Simulation summary

MACE-MPA-0+D3(BJ) (machine-learned potential) run on BiSbOS2 in P4/nmm finished: formation energy = -0.82 eV/atom
PBEsol run on CaRhNiSi2 in I-4m2 finished: density of electronic states g(E) within roughly 0.2 eV on either side of the Fermi level = 0.563 states/eV per atom, isotropic shear modulus μ (Hill approximation) = 62.64 GPa, aggregate Young's modulus Y (VRH) = 160.9 GPa, elastic tensor component C11 = 188.9 GPa, elastic tensor component C12 = 74.12 GPa, elastic tensor component C13 = 99.78 GPa
BEEF-vdW run on GeSi4C2 in Cm, arsenic-on-silicon substitution (site 5 of 8), 1 of 24 replaced finished: density of electronic states g(E) within roughly 0.4 eV on either side of the Fermi level = 0.191 states/eV per atom
HSE06 run on ordered Mg0.25Cd0.75Se0.25S0.25Te0.5 in Cm finished: calculated VBM–CBM gap = 1.71 eV
r2SCAN run on (110)-oriented ordered Hf0.5Zr0.5Ge surface in Pmc21, d_slab = 9.4 Å finished: density of electronic states g(E) within roughly 0.2 eV on either side of the Fermi level = 0.545 states/eV per atom
r2SCAN run on cubic AlN in F-43m, nickel-on-aluminum substitution, 1 of 27 replaced finished: lattice parameter along the a axis = 4.373 angstrom, mean distance between the dopant and its 4 nearest neighbours = 1.941 angstrom, relative change in volume per atom = 0.209 %
PBEsol run on V15Ru in Pm-3m, neutral V vacancy (site 2 of 4), 32-atom cell, Ru-rich finished: formation energy = 2.27 eV
PET-OMAD-S (machine-learned potential) run on CuGe2P3 in Cc, neutral phosphorus vacancy (site 1 of 3), relative to the pure elements, supercell of 36 atoms finished: formation energy = 1.22 eV